Calculated properties

crystal  symmetry  system  method  remark  result  observed
spinel MgFe2O4  -  -  hybrid DFT (HSE06)  not the ground state  largest spin moment on one atom 4.224 μB  ordered moment = 2.48 μB (spinel, for Fe, Fe3+ on octahedral B site, 14 mol% Mg on A sites, neutron diffraction)
Cu10Au2In3Bi  Pmmm  -  MACE-MPA-0 (machine-learned potential)  -  bulk modulus 98 GPa  -
Ti5Mo2  I4/mmm  -  HISS  -  density of states within about 0.2 eV of the Fermi level 0.936 states/eV per atom  -
TiNbSn2As2  P4mm  under biaxial strain of +4.5% in the (001) plane, other dimensions fixed  BEEF-vdW  -  density of states within about 0.2 eV of the Fermi level 0.489 states/eV per atom; energy relative to the unstrained cell 53.63 meV/atom; mean in-plane stress, positive in tension 8.410 GPa  -
ordered Cs0.5K0.5GeAs  P3m1  -  PET-OMat-S+D3(BJ) (machine-learned potential)  -  formation energy -0.30 eV/atom  -
Na2PdF3Cl  Amm2  -  DFT (PBEsol)  -  lowest optical phonon at the zone centre (negative if imaginary) -42.19 cm⁻¹  -
Mg2Au2Ga  Immm  +3% biaxial strain in the (010) plane  PET-MAD-S 1.6 (machine-learned potential)  -  volume 19.5 Å³/atom  -
InGa6Sb3As4  R3m  -  WC  doubtful: it includes the strain energy of another functional's geometry  formation energy -0.17 eV/atom  -
CoPtNi2Si4  I4mm  (001) biaxial strain, ε = -1.2%  DFT (PBEsol)  -  density of states within about 0.2 eV of the Fermi level 0.338 states/eV per atom; energy relative to the unstrained cell 3.292 meV/atom; mean in-plane stress, positive in tension -3.799 GPa  -
HfSiO4  Cmmm  -  GW (G₀W₀@PBEsol)  -  calculated band gap 3.85 eV  HfSiO4 (amorphous): band gap = 6.0 eV
Co4Ni3Al  P2/m  -  DFT (PBEsol)  -  mean distance from the Al site to its 12 nearest neighbours 2.484 Å  -
CaRuCuSi2  I-4m2  -0.5% biaxial strain in the (001) plane  OFR2  -  volume 16.1 Å³/atom  -